DFT results

CdZnSe<sub>2</sub> (space group P3m1); PBEsol; K<sub>0</sub> 56 GPa
Cu; PBEsol; K<sub>0</sub> 174 GPa [experiment: bulk modulus 137 GPa (fcc, 298 K)]
Pb<sub>2</sub>SSe (space group P-1), P-1 site ordering; PET-OMat-S (machine-learned potential); K<sub>0</sub> 49 GPa
cubic RbNbO<sub>3</sub>; r²SCAN+rVV10; K<sub>0</sub> 196 GPa